Simulation summary

- Rb2MgNp2Se6 (space group C2/m): r²SCAN+rVV10 shifted to the HSE06 gap calculated blueshift of the absorption onset from the bandgap 0.10 eV, lowest photon energy with direct absorption coefficient α_dir ≥ 10 μm⁻¹ 3.09 eV, α_dir(589 nm) 0.00 per μm, ideal solar cell efficiency for a 0.5 μm thick absorber with direct absorption only 9.8 %
- C4CuTi8 (space group C2/m): DFT-r2SCAN nearest-neighbour Ti–C distance 2.09 angstrom, nearest-neighbour Ti–Cu distance 2.95 angstrom
- Br6K3NaRb2 (space group C2/m): r²SCAN+rVV10 Rb 4p electron count per atom (filled states) 6.0, barycentre of the filled part of the Rb 4p band referenced to the valence band edge E_v -8.66 eV, K 3p electron count per atom (filled states) 6.0, barycentre of the filled part of the K 3p band referenced to the valence band edge E_v -11.51 eV, Br 4p electron count per atom (filled states) 5.8, barycentre of the filled part of the Br 4p band referenced to the valence band edge E_v -0.53 eV
- K3Mo(PO4)2 (space group P-3m1): r²SCAN+U shifted to the HSE06 gap long-wavelength refractive index 1.72, high-frequency dielectric constant 2.96, refractive index at a wavelength of 589 nm 1.75, static electronic birefringence 0.007, Δn at 589 nm 0.011, Abbe number 37